Calculated properties

## LuTe3 [P21]
r2SCAN+D4 results
average volume per atom: 33.9 Å³ per atom